Relaxed structures from a DFT study of Mo(acac)3 adsorbed on Mo(110) precovered with 6.8 NH per nm²

They can include metastable forms and reference structures, such as a clean host or a free molecule. Learned potentials proposed many of the starting structures, and made any amorphous part.

A slab (H12Mo100N12), relaxed in rev-vdW-DF2 with the first 50 atoms held:
124
Lattice="13.6343 0 0 -4.5448 12.8545 0 0 0 22.5" pbc="T T F"
Mo 0 0 6
Mo 2.727 0 6
Mo 5.454 0 6
Mo 8.181 0 6
Mo 10.907 0 6
Mo -0.909 2.571 6
Mo 1.818 2.571 6
Mo 4.545 2.571 6
Mo 7.272 2.571 6
Mo 9.998 2.571 6
Mo -1.818 5.142 6
Mo 0.909 5.142 6
Mo 3.636 5.142 6
Mo 6.363 5.142 6
Mo 9.089 5.142 6
Mo -2.727 7.713 6
Mo 0 7.713 6
Mo 2.727 7.713 6
Mo 5.454 7.713 6
Mo 8.181 7.713 6
Mo -3.636 10.284 6
Mo -0.909 10.284 6
Mo 1.818 10.284 6
Mo 4.545 10.284 6
Mo 7.272 10.284 6
Mo 0.909 1.286 8.226
Mo 3.636 1.286 8.226
Mo 6.363 1.286 8.226
Mo 9.089 1.286 8.226
Mo 11.816 1.286 8.226
Mo 0 3.856 8.226
Mo 2.727 3.856 8.226
Mo 5.454 3.856 8.226
Mo 8.181 3.856 8.226
Mo 10.907 3.856 8.226
Mo -0.909 6.427 8.226
Mo 1.818 6.427 8.226
Mo 4.545 6.427 8.226
Mo 7.272 6.427 8.226
Mo 9.999 6.427 8.226
Mo -1.818 8.998 8.226
Mo 0.909 8.998 8.226
Mo 3.636 8.998 8.226
Mo 6.363 8.998 8.226
Mo 9.089 8.998 8.226
Mo -2.727 11.569 8.226
Mo 0 11.569 8.226
Mo 2.727 11.569 8.226
Mo 5.454 11.569 8.226
Mo 8.181 11.569 8.226
Mo 7.267 2.571 10.392
Mo 6.396 5.128 10.395
Mo 9.094 5.143 10.448
Mo 11.789 5.158 10.395
Mo -2.715 7.726 10.422
Mo -3.627 10.272 10.414
Mo -0.916 10.273 10.424
Mo 4.518 10.301 10.444
Mo 8.17 0.006 10.458
Mo 10.903 0.022 10.469
Mo 1.84 2.558 10.522
Mo 4.555 2.581 10.477
Mo 10.002 2.583 10.485
Mo 12.71 2.597 10.467
Mo 0.889 5.133 10.46
Mo 3.655 5.135 10.465
Mo 0.011 7.695 10.463
Mo 2.711 7.698 10.471
Mo 5.454 7.707 10.494
Mo 8.189 7.687 10.466
Mo 1.816 10.292 10.45
Mo 7.267 10.281 10.49
Mo -4.524 12.848 10.471
Mo -1.807 12.85 10.463
Mo 0.905 12.852 10.454
Mo -1.82 8.99 12.543
Mo 9.02 1.339 12.649
Mo 6.478 1.366 12.629
Mo 8.049 3.846 12.601
Mo -0.128 3.929 12.592
Mo 4.65 6.358 12.592
Mo 10.133 6.465 12.604
Mo 6.363 8.996 12.642
Mo -0.024 11.4 12.635
Mo 2.641 11.624 12.629
Mo 8.211 11.565 12.61
Mo 3.734 1.143 12.731
Mo 11.794 1.23 12.707
Mo 0.895 1.343 12.706
Mo 2.664 3.838 12.706
Mo 5.433 3.842 12.663
Mo 10.86 3.888 12.716
Mo -0.903 6.408 12.666
Mo 1.902 6.439 12.682
Mo 7.348 6.427 12.71
Mo 0.895 9.034 12.658
Mo 9.153 8.999 12.702
Mo 3.604 9.057 12.702
Mo -2.687 11.573 12.724
Mo 5.381 11.581 12.708
N 5.426 0.007 13.805
N 9.036 5.196 13.83
N 10.437 2.244 13.915
N 4.062 2.907 13.921
N 1.159 3.037 13.911
N 3.385 7.312 13.89
N 0.437 7.42 13.892
N 7.685 8.096 13.934
N 6.889 12.412 13.924
N 2.2 0.368 13.974
N 5.06 9.919 13.961
N 9.521 10.637 13.958
H 0.931 12.824 14.831
H 10.294 2.272 14.931
H 4.119 2.849 14.944
H 1.24 2.98 14.932
H 9.043 5.191 14.857
H 3.34 7.35 14.915
H 0.338 7.51 14.909
H 6.853 12.438 14.949
H 2.226 0.358 15.001
H 7.75 8.08 14.958
H 5.074 9.916 14.988
H 9.513 10.661 14.985

A slab (H12Mo100N12), relaxed in rev-vdW-DF2 with the first 50 atoms held:
124
Lattice="13.6343 0 0 -4.5448 12.8545 0 0 0 22.5" pbc="T T F"
Mo 0 0 6
Mo 2.727 0 6
Mo 5.454 0 6
Mo 8.181 0 6
Mo 10.907 0 6
Mo -0.909 2.571 6
Mo 1.818 2.571 6
Mo 4.545 2.571 6
Mo 7.272 2.571 6
Mo 9.998 2.571 6
Mo -1.818 5.142 6
Mo 0.909 5.142 6
Mo 3.636 5.142 6
Mo 6.363 5.142 6
Mo 9.089 5.142 6
Mo -2.727 7.713 6
Mo 0 7.713 6
Mo 2.727 7.713 6
Mo 5.454 7.713 6
Mo 8.181 7.713 6
Mo -3.636 10.284 6
Mo -0.909 10.284 6
Mo 1.818 10.284 6
Mo 4.545 10.284 6
Mo 7.272 10.284 6
Mo 0.909 1.286 8.226
Mo 3.636 1.286 8.226
Mo 6.363 1.286 8.226
Mo 9.089 1.286 8.226
Mo 11.816 1.286 8.226
Mo 0 3.856 8.226
Mo 2.727 3.856 8.226
Mo 5.454 3.856 8.226
Mo 8.181 3.856 8.226
Mo 10.907 3.856 8.226
Mo -0.909 6.427 8.226
Mo 1.818 6.427 8.226
Mo 4.545 6.427 8.226
Mo 7.272 6.427 8.226
Mo 9.999 6.427 8.226
Mo -1.818 8.998 8.226
Mo 0.909 8.998 8.226
Mo 3.636 8.998 8.226
Mo 6.363 8.998 8.226
Mo 9.089 8.998 8.226
Mo -2.727 11.569 8.226
Mo 0 11.569 8.226
Mo 2.727 11.569 8.226
Mo 5.454 11.569 8.226
Mo 8.181 11.569 8.226
Mo 2.747 0.026 10.443
Mo 7.281 2.573 10.398
Mo 6.392 5.122 10.4
Mo 11.793 5.165 10.395
Mo -2.726 7.726 10.445
Mo 8.161 7.674 10.441
Mo -3.614 10.258 10.389
Mo -0.933 10.268 10.431
Mo 4.515 10.3 10.447
Mo 8.179 0.001 10.459
Mo 10.928 0.008 10.475
Mo -0.912 2.594 10.465
Mo 1.839 2.573 10.518
Mo 4.564 2.586 10.479
Mo 10.015 2.57 10.483
Mo 0.887 5.147 10.456
Mo 3.65 5.138 10.463
Mo 9.095 5.137 10.462
Mo -0.01 7.707 10.475
Mo 2.697 7.705 10.47
Mo 5.43 7.711 10.482
Mo 1.807 10.295 10.456
Mo 7.272 10.281 10.496
Mo -4.512 12.837 10.479
Mo 0.91 12.852 10.452
Mo 6.518 1.369 12.636
Mo -0.117 3.948 12.598
Mo 8.088 3.852 12.637
Mo 4.615 6.359 12.589
Mo 10.079 6.364 12.616
Mo 0.807 9.034 12.645
Mo 6.317 9.001 12.639
Mo -1.997 9.111 12.63
Mo 0.008 11.444 12.627
Mo 8.323 11.474 12.611
Mo 2.666 11.619 12.627
Mo 3.768 1.201 12.738
Mo 11.833 1.174 12.701
Mo 9.054 1.332 12.651
Mo 0.912 1.384 12.713
Mo 5.448 3.834 12.658
Mo 10.955 3.824 12.696
Mo 2.669 3.857 12.707
Mo 7.27 6.417 12.725
Mo -0.94 6.452 12.671
Mo 1.877 6.457 12.691
Mo 9.002 8.836 12.655
Mo 3.571 9.055 12.709
Mo 5.411 11.578 12.705
Mo -2.599 11.72 12.663
N 5.424 0.049 13.817
N -3.608 10.269 13.79
N 10.476 2.213 13.919
N 4.062 2.95 13.937
N 1.165 3.069 13.929
N 8.746 5.371 13.893
N 3.363 7.322 13.898
N 0.431 7.418 13.902
N 6.987 12.336 13.909
N 2.23 0.437 13.992
N 7.586 8.084 13.972
N 5.019 9.935 13.965
H 5.482 0.009 14.842
H -3.607 10.267 14.819
H 10.371 2.261 14.939
H 1.251 3.017 14.949
H 8.81 5.322 14.916
H 3.329 7.354 14.923
H 0.35 7.503 14.922
H 6.923 12.368 14.934
H 2.263 0.438 15.019
H 4.109 2.914 14.962
H 7.63 8.046 14.996
H 5.039 9.918 14.992

A slab (H12Mo100N12), relaxed in rev-vdW-DF2 with the first 50 atoms held:
124
Lattice="13.6343 0 0 -4.5448 12.8545 0 0 0 22.5" pbc="T T F"
Mo 0 0 6
Mo 2.727 0 6
Mo 5.454 0 6
Mo 8.181 0 6
Mo 10.907 0 6
Mo -0.909 2.571 6
Mo 1.818 2.571 6
Mo 4.545 2.571 6
Mo 7.272 2.571 6
Mo 9.998 2.571 6
Mo -1.818 5.142 6
Mo 0.909 5.142 6
Mo 3.636 5.142 6
Mo 6.363 5.142 6
Mo 9.089 5.142 6
Mo -2.727 7.713 6
Mo 0 7.713 6
Mo 2.727 7.713 6
Mo 5.454 7.713 6
Mo 8.181 7.713 6
Mo -3.636 10.284 6
Mo -0.909 10.284 6
Mo 1.818 10.284 6
Mo 4.545 10.284 6
Mo 7.272 10.284 6
Mo 0.909 1.286 8.226
Mo 3.636 1.286 8.226
Mo 6.363 1.286 8.226
Mo 9.089 1.286 8.226
Mo 11.816 1.286 8.226
Mo 0 3.856 8.226
Mo 2.727 3.856 8.226
Mo 5.454 3.856 8.226
Mo 8.181 3.856 8.226
Mo 10.907 3.856 8.226
Mo -0.909 6.427 8.226
Mo 1.818 6.427 8.226
Mo 4.545 6.427 8.226
Mo 7.272 6.427 8.226
Mo 9.999 6.427 8.226
Mo -1.818 8.998 8.226
Mo 0.909 8.998 8.226
Mo 3.636 8.998 8.226
Mo 6.363 8.998 8.226
Mo 9.089 8.998 8.226
Mo -2.727 11.569 8.226
Mo 0 11.569 8.226
Mo 2.727 11.569 8.226
Mo 5.454 11.569 8.226
Mo 8.181 11.569 8.226
Mo 7.282 2.579 10.403
Mo 6.404 5.133 10.404
Mo 11.802 5.152 10.393
Mo -3.614 10.247 10.404
Mo -0.913 10.272 10.403
Mo 4.508 10.309 10.44
Mo 5.449 0.004 10.455
Mo 8.162 0.007 10.453
Mo 10.912 0.023 10.462
Mo -0.903 2.584 10.457
Mo 1.845 2.552 10.52
Mo 4.565 2.58 10.474
Mo 10.01 2.572 10.476
Mo 0.898 5.132 10.457
Mo 3.653 5.136 10.461
Mo 9.092 5.133 10.462
Mo -2.717 7.714 10.462
Mo 0.003 7.702 10.475
Mo 2.707 7.701 10.462
Mo 5.438 7.726 10.48
Mo 8.195 7.702 10.509
Mo 1.805 10.299 10.453
Mo 7.254 10.295 10.48
Mo -4.533 12.84 10.461
Mo -1.82 12.833 10.474
Mo 6.526 1.403 12.648
Mo 9.051 1.351 12.636
Mo -0.07 3.906 12.602
Mo 5.471 3.851 12.646
Mo 4.632 6.371 12.586
Mo 0.835 9.014 12.635
Mo 6.308 9.037 12.641
Mo -0.057 11.377 12.649
Mo 8.262 11.506 12.585
Mo -2.716 11.555 12.647
Mo 2.624 11.642 12.613
Mo 3.796 1.172 12.705
Mo 11.824 1.204 12.688
Mo 0.926 1.325 12.708
Mo 2.694 3.828 12.709
Mo 10.987 3.837 12.676
Mo 8.131 3.908 12.668
Mo 10.134 6.332 12.663
Mo -0.864 6.359 12.675
Mo 1.897 6.448 12.689
Mo 7.273 6.465 12.715
Mo -1.883 9.028 12.668
Mo 9.054 8.986 12.716
Mo 3.571 9.067 12.697
Mo 5.368 11.607 12.697
N 5.454 0 13.77
N 2.263 0.302 13.916
N 10.438 2.257 13.909
N 4.105 2.908 13.916
N 1.206 3.004 13.927
N 8.65 5.456 13.929
N 3.378 7.327 13.889
N 0.441 7.404 13.908
N 10.464 8.022 13.93
N 7.586 8.133 13.933
N 6.944 12.37 13.889
N 5.006 9.958 13.961
H 0.951 12.825 14.797
H 2.329 0.252 14.939
H 10.349 2.3 14.93
H 4.175 2.863 14.939
H 1.282 2.95 14.948
H 3.345 7.366 14.914
H 0.369 7.475 14.929
H 6.896 12.39 14.914
H 8.697 5.437 14.954
H 10.497 7.986 14.955
H 7.685 8.064 14.952
H 5.026 9.944 14.987

A slab (H12Mo100N12), relaxed in rev-vdW-DF2 with the first 50 atoms held:
124
Lattice="13.6343 0 0 -4.5448 12.8545 0 0 0 22.5" pbc="T T F"
Mo 0 0 6
Mo 2.727 0 6
Mo 5.454 0 6
Mo 8.181 0 6
Mo 10.907 0 6
Mo -0.909 2.571 6
Mo 1.818 2.571 6
Mo 4.545 2.571 6
Mo 7.272 2.571 6
Mo 9.998 2.571 6
Mo -1.818 5.142 6
Mo 0.909 5.142 6
Mo 3.636 5.142 6
Mo 6.363 5.142 6
Mo 9.089 5.142 6
Mo -2.727 7.713 6
Mo 0 7.713 6
Mo 2.727 7.713 6
Mo 5.454 7.713 6
Mo 8.181 7.713 6
Mo -3.636 10.284 6
Mo -0.909 10.284 6
Mo 1.818 10.284 6
Mo 4.545 10.284 6
Mo 7.272 10.284 6
Mo 0.909 1.286 8.226
Mo 3.636 1.286 8.226
Mo 6.363 1.286 8.226
Mo 9.089 1.286 8.226
Mo 11.816 1.286 8.226
Mo 0 3.856 8.226
Mo 2.727 3.856 8.226
Mo 5.454 3.856 8.226
Mo 8.181 3.856 8.226
Mo 10.907 3.856 8.226
Mo -0.909 6.427 8.226
Mo 1.818 6.427 8.226
Mo 4.545 6.427 8.226
Mo 7.272 6.427 8.226
Mo 9.999 6.427 8.226
Mo -1.818 8.998 8.226
Mo 0.909 8.998 8.226
Mo 3.636 8.998 8.226
Mo 6.363 8.998 8.226
Mo 9.089 8.998 8.226
Mo -2.727 11.569 8.226
Mo 0 11.569 8.226
Mo 2.727 11.569 8.226
Mo 5.454 11.569 8.226
Mo 8.181 11.569 8.226
Mo 0.017 0.033 10.413
Mo 5.458 0 10.427
Mo 10.905 0.009 10.446
Mo 7.278 2.559 10.385
Mo 9.101 5.116 10.435
Mo 11.801 5.139 10.448
Mo -2.714 7.73 10.437
Mo -0.007 7.746 10.425
Mo 2.736 7.689 10.442
Mo 5.456 7.685 10.419
Mo -0.906 10.266 10.424
Mo 1.838 10.306 10.443
Mo 7.261 10.315 10.448
Mo -1.78 12.817 10.435
Mo 1.829 2.549 10.463
Mo 9.992 2.548 10.491
Mo 4.544 2.556 10.488
Mo 12.711 2.586 10.512
Mo 3.627 5.125 10.497
Mo 6.384 5.138 10.457
Mo 0.893 5.151 10.465
Mo 8.193 7.707 10.492
Mo -3.636 10.286 10.476
Mo 4.548 10.274 10.497
Mo 3.635 12.835 10.465
Mo 1.042 1.216 12.603
Mo 6.505 1.299 12.614
Mo 5.543 3.772 12.636
Mo 8.083 3.811 12.632
Mo 7.274 6.374 12.632
Mo 1.795 6.452 12.601
Mo 6.366 8.808 12.631
Mo 0.966 8.93 12.59
Mo -2.766 11.595 12.607
Mo 8.205 11.633 12.619
Mo 3.726 1.239 12.701
Mo 9.151 1.328 12.654
Mo 11.883 1.296 12.702
Mo 0.025 3.79 12.723
Mo 2.743 3.882 12.717
Mo -0.911 6.328 12.685
Mo 4.568 6.436 12.66
Mo 10.042 6.635 12.663
Mo 3.64 9.009 12.657
Mo 8.999 9.09 12.665
Mo -0.051 11.386 12.657
Mo 5.497 11.531 12.698
Mo 2.644 11.618 12.655
Mo 10.818 4.027 12.754
Mo -1.807 8.963 12.798
N 5.395 0.029 13.825
N 9.139 5.141 13.828
N 7.109 10.338 13.825
N -0.251 2.109 13.917
N 10.497 2.253 13.933
N 4.123 2.886 13.911
N 3.139 5.575 13.898
N -0.264 7.907 13.917
N 4.005 10.653 13.902
N -1.27 4.769 14.014
N 10.276 8.201 14.023
N -1.51 10.694 13.982
H 5.409 0.04 14.853
H -0.357 2.145 14.936
H 4.269 2.84 14.926
H 9.074 5.169 14.854
H 3.226 5.545 14.92
H -0.17 7.89 14.939
H 7.138 10.311 14.851
H 4.092 10.56 14.92
H 10.441 2.293 14.957
H -1.292 4.769 15.041
H 10.24 8.197 15.049
H -1.528 10.745 15.007

A slab (C15H33Mo101N12O6), relaxed in rev-vdW-DF2 with the first 50 atoms held:
167
Lattice="13.6343 0 0 -4.5448 12.8545 0 0 0 27.5" pbc="T T F"
Mo 0 0 6
Mo 2.727 0 6
Mo 5.454 0 6
Mo 8.181 0 6
Mo 10.907 0 6
Mo -0.909 2.571 6
Mo 1.818 2.571 6
Mo 4.545 2.571 6
Mo 7.272 2.571 6
Mo 9.998 2.571 6
Mo -1.818 5.142 6
Mo 0.909 5.142 6
Mo 3.636 5.142 6
Mo 6.363 5.142 6
Mo 9.089 5.142 6
Mo -2.727 7.713 6
Mo 0 7.713 6
Mo 2.727 7.713 6
Mo 5.454 7.713 6
Mo 8.181 7.713 6
Mo -3.636 10.284 6
Mo -0.909 10.284 6
Mo 1.818 10.284 6
Mo 4.545 10.284 6
Mo 7.272 10.284 6
Mo 0.909 1.286 8.226
Mo 3.636 1.286 8.226
Mo 6.363 1.286 8.226
Mo 9.089 1.286 8.226
Mo 11.816 1.286 8.226
Mo 0 3.856 8.226
Mo 2.727 3.856 8.226
Mo 5.454 3.856 8.226
Mo 8.181 3.856 8.226
Mo 10.907 3.856 8.226
Mo -0.909 6.427 8.226
Mo 1.818 6.427 8.226
Mo 4.545 6.427 8.226
Mo 7.272 6.427 8.226
Mo 9.999 6.427 8.226
Mo -1.818 8.998 8.226
Mo 0.909 8.998 8.226
Mo 3.636 8.998 8.226
Mo 6.363 8.998 8.226
Mo 9.089 8.998 8.226
Mo -2.727 11.569 8.226
Mo 0 11.569 8.226
Mo 2.727 11.569 8.226
Mo 5.454 11.569 8.226
Mo 8.181 11.569 8.226
Mo 0.004 0.008 10.383
Mo 8.194 0.007 10.441
Mo 10.881 0.085 10.43
Mo 4.549 2.521 10.435
Mo -0.896 2.564 10.449
Mo 1.839 2.567 10.439
Mo 10.002 2.65 10.449
Mo 0.901 5.126 10.443
Mo -0.006 7.688 10.443
Mo 1.834 10.203 10.44
Mo -3.645 10.319 10.441
Mo -1.816 12.841 10.418
Mo 0.916 12.766 10.425
Mo 7.277 2.57 10.456
Mo 3.64 5.064 10.467
Mo 6.358 5.121 10.487
Mo 9.091 5.222 10.503
Mo 11.81 5.152 10.48
Mo 2.731 7.635 10.461
Mo -2.727 7.738 10.481
Mo 5.451 7.705 10.456
Mo 8.16 7.773 10.452
Mo -0.923 10.277 10.491
Mo 4.553 10.294 10.473
Mo 7.262 10.353 10.452
Mo 0.908 1.171 12.51
Mo 6.444 0.954 12.608
Mo 3.747 1.21 12.607
Mo 9 1.57 12.614
Mo 5.636 3.496 12.645
Mo 0.011 3.851 12.579
Mo -1.846 9.038 12.642
Mo -0.032 11.529 12.634
Mo 8.014 11.689 12.572
Mo 11.774 1.308 12.725
Mo 10.945 3.826 12.657
Mo 8.212 4.205 12.744
Mo 4.664 5.994 12.716
Mo 1.917 6.307 12.721
Mo 7.196 6.818 12.695
Mo 3.714 8.588 12.691
Mo 6.221 9.378 12.691
Mo 2.706 11.166 12.688
Mo 5.254 11.917 12.671
Mo -0.893 6.486 12.81
Mo 9.987 6.5 12.814
Mo 0.9 8.894 12.769
Mo 9.046 9.144 12.761
Mo 2.678 3.663 12.882
Mo -2.724 11.575 12.851
N 7.318 2.541 13.679
N 5.458 7.691 13.748
N 4.464 10.27 13.738
N 3.531 12.832 13.686
N 6.446 5.128 13.75
N 3.196 5.336 14.013
N 8.65 7.544 13.987
N 2.24 7.916 13.999
N -0.594 8.176 14.008
N -3.118 9.878 14.018
N 7.678 10.188 13.961
N 1.203 10.595 13.992
O -1.08 3.953 14.399
O 9.758 4.072 14.375
O 1.082 0.199 14.502
Mo 0.31 2.263 14.625
H 8.04 0.008 14.714
H 7.368 2.524 14.71
C -0.98 5.346 14.738
C 3.446 0.717 14.812
H 6.412 5.111 14.78
C 9.985 5.367 14.829
C 11.309 5.981 14.762
H 5.463 7.687 14.779
H 4.444 10.278 14.769
C 3.432 2.161 14.887
O 2.296 2.943 14.878
C -2.203 12.605 14.899
O 12.103 1.378 14.955
H 3.13 5.296 15.039
H 8.594 7.646 15.003
H 2.245 7.819 15.023
H -0.605 8.214 15.034
H -3.09 9.797 15.038
H 7.719 10.312 14.981
H 1.173 10.556 15.019
H 4.361 0.302 15.254
H -2.317 6.91 15.346
H 5.62 12.478 15.349
H 4.731 3.821 15.49
H 9.514 1.261 15.558
H 5.435 2.194 15.72
C 4.507 2.78 15.763
H 0.864 5.048 15.81
H 8.075 5.613 15.862
C 10.172 0.504 16.02
C -0.114 5.533 15.961
C 11.552 1.049 16.106
C 9.158 5.644 16.064
H 0.06 6.599 16.169
C -2.261 11.837 16.205
H -1.411 11.143 16.299
H -3.2 11.272 16.287
H 9.405 6.608 16.532
O 0.613 2.151 16.726
H 4.14 2.775 16.806
H 9.387 4.854 16.801
H -0.586 5.079 16.854
H 9.783 0.224 17.007
H -2.226 12.546 17.053
C 12.173 1.177 17.349
C -0.184 1.695 17.621
H 11.585 0.843 18.204
C 0.33 1.743 19.036
H 1.238 1.125 19.12
H 0.621 2.774 19.288
H -0.41 1.388 19.763

A slab (C15H33Mo101N12O6, net moment 0.4 μB), relaxed in rev-vdW-DF2 with the first 50 atoms held:
167
Lattice="13.6343 0 0 -4.5448 12.8545 0 0 0 27.5" pbc="T T F"
Mo 0 0 6
Mo 2.727 0 6
Mo 5.454 0 6
Mo 8.181 0 6
Mo 10.907 0 6
Mo -0.909 2.571 6
Mo 1.818 2.571 6
Mo 4.545 2.571 6
Mo 7.272 2.571 6
Mo 9.998 2.571 6
Mo -1.818 5.142 6
Mo 0.909 5.142 6
Mo 3.636 5.142 6
Mo 6.363 5.142 6
Mo 9.089 5.142 6
Mo -2.727 7.713 6
Mo 0 7.713 6
Mo 2.727 7.713 6
Mo 5.454 7.713 6
Mo 8.181 7.713 6
Mo -3.636 10.284 6
Mo -0.909 10.284 6
Mo 1.818 10.284 6
Mo 4.545 10.284 6
Mo 7.272 10.284 6
Mo 0.909 1.286 8.226
Mo 3.636 1.286 8.226
Mo 6.363 1.286 8.226
Mo 9.089 1.286 8.226
Mo 11.816 1.286 8.226
Mo 0 3.856 8.226
Mo 2.727 3.856 8.226
Mo 5.454 3.856 8.226
Mo 8.181 3.856 8.226
Mo 10.907 3.856 8.226
Mo -0.909 6.427 8.226
Mo 1.818 6.427 8.226
Mo 4.545 6.427 8.226
Mo 7.272 6.427 8.226
Mo 9.999 6.427 8.226
Mo -1.818 8.998 8.226
Mo 0.909 8.998 8.226
Mo 3.636 8.998 8.226
Mo 6.363 8.998 8.226
Mo 9.089 8.998 8.226
Mo -2.727 11.569 8.226
Mo 0 11.569 8.226
Mo 2.727 11.569 8.226
Mo 5.454 11.569 8.226
Mo 8.181 11.569 8.226
Mo 8.213 0.006 10.447
Mo 4.625 2.556 10.434
Mo 7.341 2.579 10.437
Mo 10.07 2.594 10.412
Mo 11.814 5.137 10.439
Mo 0.896 5.155 10.426
Mo 9.125 5.151 10.447
Mo -0.017 7.717 10.437
Mo -0.945 10.271 10.412
Mo 7.21 10.282 10.431
Mo -4.531 12.847 10.426
Mo -0.851 2.567 10.47
Mo 1.894 2.563 10.488
Mo 3.648 5.136 10.47
Mo 6.407 5.139 10.463
Mo 2.683 7.729 10.5
Mo 5.426 7.708 10.47
Mo 8.162 7.724 10.462
Mo 10.901 7.72 10.466
Mo 1.78 10.296 10.453
Mo 4.487 10.295 10.456
Mo 9.937 10.263 10.455
Mo -1.835 12.822 10.463
Mo 0.926 12.838 10.454
Mo 6.38 12.835 10.456
Mo 11.95 1.263 12.598
Mo 3.997 1.356 12.641
Mo 9.372 1.396 12.588
Mo 0.174 3.822 12.643
Mo 2.763 3.875 12.601
Mo 4.524 6.41 12.641
Mo -0.352 11.531 12.643
Mo 6.759 1.322 12.673
Mo 5.576 3.835 12.743
Mo 8.404 3.824 12.707
Mo 7.199 6.319 12.682
Mo -0.861 6.394 12.659
Mo 1.805 6.45 12.706
Mo 9.964 6.409 12.724
Mo -1.98 8.956 12.676
Mo 3.5 8.955 12.703
Mo 6.244 8.976 12.651
Mo 8.911 8.982 12.69
Mo 0.697 9.062 12.705
Mo -2.974 11.409 12.678
Mo 2.436 11.514 12.697
Mo 5.302 11.553 12.742
Mo 8.081 11.562 12.699
Mo 1.091 1.202 12.768
Mo 11.102 3.856 12.841
N 2.734 0.018 13.636
N 0.919 12.842 13.702
N 3.769 12.832 13.711
N 4.088 2.974 13.923
N 3.247 7.308 13.947
N 10.284 8.125 13.942
N 6.979 2.928 13.985
N 5.764 5.508 13.961
N 8.566 5.483 13.971
N 11.365 5.584 13.958
N 0.399 7.38 13.975
N 2.14 9.908 13.988
O 7.651 8.778 14.418
C 5.584 10.078 14.649
H 2.732 0.028 14.666
H 8.301 0.061 14.736
O 11.774 1.491 14.652
H 0.86 12.843 14.733
Mo 13.349 0.191 14.817
C 6.367 8.843 14.832
O 7.517 11.457 14.752
O 1.032 1.796 14.853
H 4.155 2.923 14.946
C 11.7 2.896 14.856
C 6.127 11.425 14.864
H 7.021 2.987 15.011
C 0.68 3.127 15.002
C -0.649 3.568 15.02
H 8.556 5.441 14.998
H 5.813 5.46 14.983
H 11.383 5.684 14.979
H 0.386 7.43 15.002
H 3.096 7.364 14.961
H 10.203 8.071 14.965
H 2.065 9.826 15.011
H 4.581 9.947 15.078
H 2.664 3.975 15.417
H -0.735 4.577 15.423
O -3.406 11.734 15.509
H 9.705 2.728 15.69
C 1.656 3.925 15.842
H 6.634 7.024 15.931
H -2.039 9.627 15.908
C 10.68 3.163 15.96
H 1.298 4.957 15.963
H 4.959 7.669 15.985
C 6.024 7.935 15.978
H 10.318 0.365 16.06
H 10.53 4.238 16.132
C 5.603 12.138 16.092
H 4.531 11.93 16.235
H -1.046 10.848 16.703
C -3.145 11.287 16.699
H 1.722 3.453 16.841
C -2.007 10.308 16.772
O 12.955 0.52 16.885
H 11.027 2.704 16.905
H 6.258 8.45 16.928
H 6.128 11.74 16.981
H -2.015 9.74 17.711
C -3.805 11.716 17.856
C 8.87 12.745 17.904
H -3.504 11.263 18.8
H 11.76 0.245 19.219
C 12.857 0.336 19.232
H 13.088 1.401 19.387
H 8.714 12.611 20.072
